r²SCAN gives the (110) face of MnCoO4 in Imma, no. 74 (8.0-Å-thick slab) (remark: doubtful) a VBM depth below vacuum of 6.54 eV.
r2SCAN+D3(BJ) gives the (100) face of Li5CuO4 in P-1, no. 2 (9.9-Å-thick slab) a VBM depth below vacuum of 4.47 eV.
r2SCAN+SOC predicts that the (11-20) face of ZnWN2 in P63/mmc, no. 194 (4.3-Å-thick slab) has a VBM depth below vacuum of 4.24 eV.
PBEsol gives the (11-20) face of KBrF6 in R-3m, no. 166 (11.5-Å-thick slab) a VBM depth below vacuum of 8.44 eV.
r2SCAN+rVV10 gives the (010) face of Sc3BiS6 in P21/m, no. 11 (3.8-Å-thick slab) a VBM depth below vacuum of 6.52 eV.
r²SCAN predicts that the (010) surface of MgCd3S3Se in Cm (10.3 Å film) has a VBM depth below vacuum of 6.26 eV.
HSE06 predicts that the (010) face of Ga3AlN2As2 in Cm, no. 8 (5.3-Å-thick slab) has a VBM depth below vacuum of 5.47 eV.
r²SCAN gives the (010) face of MoBiO4 in Pnc2, no. 30 (8.1-Å-thick slab) a VBM depth below vacuum of 4.57 eV.
LDA predicts that the (100) face of AlAsO4 in Cmmm, no. 65 (6.0-Å-thick slab) has a VBM depth below vacuum of 8.33 eV.
PBEsol gives the (100) face of Cs2OsO2Cl4 in I4/mmm, no. 139 (14.4-Å-thick slab) a VBM depth below vacuum of 5.75 eV.
GAM gives the (100) face of Ca4BiTe2Br in I4/mmm, no. 139 (9.4-Å-thick slab) a VBM depth below vacuum of 3.79 eV.
vdW-DF-cx predicts that the (100) surface of MgZnSe2 in Pmn21 (8.2 Å film) has a VBM depth below vacuum of 6.01 eV.
r²SCAN predicts that the (110) face of AgAt in F-43m, no. 216 (14.1-Å-thick slab) (remark: doubtful: the cells may differ in a second way, such as a distortion that only some of them made, so their differences needn't come from the stated change) has a VBM depth below vacuum of 5.77 eV.
SCAN+rVV10 gives a nanosheet of CaPS3 in R-3, no. 148 (2 layers thick) a VBM depth below vacuum of 7.14 eV.
HSE06 gives the (10-10) face of Cd6Se5Te in P31m, no. 157 (19.6-Å-thick slab) a VBM depth below vacuum of 6.13 eV.
vdW-DF3-opt2 gives substitutional titanium on the tin site in a sheet of HfZrSnS6 (site fraction 1/4) a VBM depth below vacuum of 6.75 eV.
vdW-DF-C09 gives the (001) face of Ca2MoN3 in P-1, no. 2 (11.8-Å-thick slab) a VBM depth below vacuum of 4.14 eV.
LDA gives a nanosheet of ordered WSe0.5Te1.5 in P2/m, no. 10 (2 layers thick) a VBM depth below vacuum of 4.75 eV.
HSE06 gives the (100) face of CaP3 in C2/m, no. 12 (7.9-Å-thick slab) a VBM depth below vacuum of 4.31 eV.
PBEsol gives the (100) face of LiBaGaP2 in C2/m, no. 12 (10.8-Å-thick slab) a VBM depth below vacuum of 3.30 eV.
r2SCAN+rVV10 predicts that the (110) surface of Rb2PdF3Br in Amm2 (9.0 Å film) (remark: doubtful: the cells may differ in a second way, such as a distortion that only some of them made, so their differences needn't come from the stated change) has a VBM depth below vacuum of 4.93 eV.
HSE06 gives the (100) face of SrAuP in Immm, no. 71 (4.3-Å-thick slab) a VBM depth below vacuum of 3.85 eV.
rVV10 gives a sheet of PbCdBr2I2 in C2/m (1 layer) a VBM depth below vacuum of 6.57 eV.
HSE06 predicts that a film with its surfaces parallel to the (010) planes of Ag2SnSe3 (film thickness ~13 Å, {110}-oriented with respect to the parent cubic axes, S in place of the outermost Se) has a VBM depth below vacuum of 5.55 eV.
PBEsol predicts that the (001) surface of KTiPSe5 in C2/m (13.1 Å film) has a VBM depth below vacuum of 5.52 eV.
PBEsol predicts that substitutional lutetium on the scandium site in a sheet of ScOBr (site fraction 1/8) has a VBM depth below vacuum of 7.21 eV.
HISS predicts that the (010) face of BeZnTe2 in Cm, no. 8 (10.3-Å-thick slab) has a VBM depth below vacuum of 6.00 eV.
SG4 gives the (11-20) face of MgCd2STe2 in P3m1, no. 156 (6.6-Å-thick slab) a VBM depth below vacuum of 5.48 eV.
TM gives a sheet of SnPt2S2Se4 in C2/m (2 layers) a VBM depth below vacuum of 5.75 eV.
HSE06 predicts that the (11-20) face of FrLuSe2 in R-3m, no. 166 (8.2-Å-thick slab) has a VBM depth below vacuum of 4.63 eV.
r2SCAN+rVV10 gives a nanosheet of FeMoO4Cl in P4/nmm, no. 129 (1 layer thick) (remark: not the ground state) a VBM depth below vacuum of 8.40 eV.
HISS gives the (100) surface of MgC2 in P42/mnm (3.9 Å film) a VBM depth below vacuum of 8.12 eV.